First-principles data

Calculations on Fe on B's site in BN in F-43m (charge -2, 3 unpaired electrons, no free-carrier scattering, 1e20 defects/cm³) with HSE06 (partly with r2SCAN force constants) + T-matrix and Boltzmann transport (remark: the same calculation in r2SCAN missed its lab check on dopants that give free carriers; the defect's scattering is probably a little low; leaves out scattering by the defect's spin or reorientation; from a small supercell, whose images affect the defect strongly) yield a κ<sub>L</sub> (300 K, boundary MFP 20 nm) of 54.4 W/m-K, a κ<sub>L</sub> (300 K, boundary MFP 100 nm) of 126 W/m-K and a κ<sub>L</sub> (300 K, boundary MFP 1000 nm) of 215 W/m-K.
Calculations on the Ir_Ni defect 0.7 Å beneath the Si-terminated (111) surface of NiSi<sub>2</sub> with rev-vdW-DF2 yield an Ir height above the topmost atoms of the clean surface of -0.67 Å, an Ir displacement from the ideal lattice site of 0.05 Å, a shortest Ir–Si distance of 2.40 Å, a QTAIM charge of Ir of -2.04 e and a Δr<sub>max</sub> (host atoms) of 0.09 Å.
Calculations on La<sub>Hf</sub>-W<sub>Hf</sub> in HfZrO<sub>4</sub> in Pc, no. 7 (polar orthorhombic phase, Hf and Zr in alternate (001) planes, charge -2, spin 3/2, about C1 symmetry, nucleus: O with 1 Hf at 2.01 Å and 2 Zr at 2.02 to 2.15 Å, 2.91 Å from the atom with the most spin) with HSE06 hybrid DFT yield a p-orbital spin population in the atom's PAW sphere of 0.007 electrons.
Calculations on adsorbed pyridine on a clean GaSb(110) surface (adsorbed as the whole molecule, 0.63 per square nanometre) with r2SCAN+rVV10 yield a q<sub>ads</sub> (Bader, net) of 0.05 e and an adsorption-induced vacuum level shift of -0.84 eV.
Calculations on the Ni-C pair (Ni on Mo's site and interstitial C) in Mo in Im-3m (108-site supercell, 3.59 Å apart, sharing 2 host neighbours, C beside 6 Mo) with r2SCAN meta-GGA yield a change in total relaxation volume on association of the two defects of 0.1 Å3, a max. displacement of a matrix atom of 0.39 Å, a partial charge on nickel from Bader analysis of -0.42 e, a shortest Ni-Mo interatomic distance of 2.67 Å, an offset Δr(Ni) from the lattice site of 0.10 Å and a partial charge on carbon from Bader analysis of -1.50 e.
With HISS, we obtain for interstitial H in amorphous In-Ga-Zn oxide (In:Ga:Zn = 1:3:2) (Fermi level at the conduction band minimum, against ½H2) (remark: a learned potential made the glass; not checked against measurements) a standard deviation of the defect formation energy across sites (q = +1) of 0.27 eV.
Calculations on an O atom (bonded to 4 In; 3.79 Å from the defect) at an O vacancy (charge 0; the missing O was bonded to 4 In; nearest metals In at 1.9 Å, In at 2.3 Å, In at 2.5 Å, In at 2.7 Å and Zn at 3.1 Å) in amorphous In-Zn oxide (In:Zn = 5:1) with HSE06 on r2SCAN geometries (remark: such values missed their lab check; a learned potential made the glass; it may ionize in a larger cell) yield a ¹⁷O quadrupolar coupling constant C_Q of -3.24 MHz.
With DFT (PBEsol), we obtain for the Ti_Al substitutional defect at the coincidence interface between RuAl(110) and O-terminated SiO<sub>2</sub>(0001) (α-quartz) (one solute atom per 1.26 nm², with SiO<sub>2</sub> strained 1.1% and -1% to fit a 10:6 surface-cell match at 0° rotation) (remark: not checked against measurements; an idealized interface, with no sites tried inside the SiO2; the partner has distorted; the interface was relaxed in a higher electronic state) an E<sub>seg</sub>,min (from a substitutional site in bulk RuAl, negative if bound) of -0.21 eV.
Calculations on a Si dangling bond backed by two O and one Si near the SiO<sub>2</sub>/Si(111) interface (1.4 Å into the amorphous SiO2 from interface 1, total charge 0, reaction: Si-H + HF → Si-F + H2) with HISS (remark: one path at one site in one model; an end point may not be fully relaxed; the products have a lower arrangement; not checked against measurements) yield an E<sub>TS</sub> − E<sub>FS</sub> of 2.10 eV and an energy change of the reaction (products minus reactants) of -0.93 eV.
With DFT (PBEsol), we obtain for the band of the Si-O stretch of O bonded to Hf and Si (mixed with the O-C stretch of CH2 bonded to C and O; one mode per cell) at the reacting site after the step O-H* + Hf(OEt)4 → O-Hf(OEt)3* + EtOH on hydroxylated α-cristobalite SiO<sub>2</sub>(101) (single silanols, 4.9 OH/nm²) (1.6 nm² supercell) (remark: the product may have lower forms) a d<sub>avg</sub> of the bonds involved in the stretching mode of 1.605 Å.
Calculations on Li<sub>Mg</sub>-Li<sub>Mg</sub> in rock-salt MgO (charge -1, spin 1/2, about C2v symmetry, nucleus: Mg with 6 O at 2.07 to 2.13 Å, 2.13 Å from the atom with the most spin, mean of 2 alike) with r2SCAN on HSE06 geometries (remark: HSE06, which gave the structure, may spread the hole too far) yield a C<sub>Q</sub>(²⁵Mg) of 2.06 MHz and a local spin population from Voronoi analysis of -0.005 electrons.
With DFT (PBEsol), we obtain for the band of the C-C stretch of CH2 bonded to two C (mixed with the bend of CH bonded to two C and Ru; one mode per cell) at the reacting site after the step Ru(chd)(CO)3 → Ru(chd)(CO)2* + CO (chd = 1,3-cyclohexadiene) on hydroxylated α-Al2O3(0001), with 15.3 bridging OH per nm² (1.4 nm² cell) (remark: the product may have lower forms) a d<sub>avg</sub> of the bonds involved in the stretching mode of 1.515 Å.
With r2SCAN meta-GGA, we obtain for an O atom (bonded to 4 In; to 4 In and 1 Ga without the defect; 2.68 Å from the defect) at an O vacancy holding two H (charge +2; as one H on metal and a hydroxyl; the missing O was bonded to 1 In and 2 Ga; nearest metals Ga at 2.0 Å, Ga at 2.1 Å, In at 2.4 Å, In at 3.0 Å and Ga at 3.7 Å) in amorphous In-Ga-O with In:Ga = 2:1 (remark: not checked against measurements; a learned potential made the glass; without the cell's charged background, about 0.2 eV higher per unit of positive charge; with the core hole its sign may differ) an initial-state contribution to the O 1s binding energy shift from the average over O atoms in the defect-free film of -0.19 eV and a defect-induced initial-state shift in the O 1s binding energy of the same atom of 0.24 eV.
Calculations on the gas-phase dissociation TiCl4(py)⁺ → TiCl3(py) + Cl⁺ (py: pyridine) with ωB97M-V//ωB97X-D3(BJ) (remark: not checked against measurements) yield a D(0 K) of 6.41 eV.
Calculations on a Ga atom (neighbours O at 1.78, 1.91 and 1.92 Å; H at 1.59 Å; nearest metal Ga at 2.97 Å; 1.59 Å from the defect) at an O vacancy holding one H (charge +1; as H on metal; the missing O was bonded to 4 Ga; nearest metals Ga at 1.9 Å, Ga at 2.2 Å, Ga at 2.3 Å, Ga at 2.5 Å and Ga at 3.3 Å) in amorphous In-Ga oxide (In:Ga = 1:5) with LAK on r2SCAN geometries (remark: such values missed their lab check; a learned potential made the glass) yield a nuclear quadrupole coupling constant C_Q of ⁷¹Ga of 29.5 MHz and an asymmetry η<sub>Q</sub> of the quadrupole coupling tensor of 0.72.
Calculations on the reaction CH3* + H* → CH4(g) (recombinative desorption) at two bonded surface atoms (Ga-CH3 and Sb-H) on otherwise unpassivated GaAs(110) surface (surface cell area 1.35 nm²) with r2SCAN+rVV10 yield a ΔE<sub>ZPE</sub> of activation of -0.05 eV and a zero-point correction to ΔE<sub>rxn</sub>, to the separated products of 0.06 eV.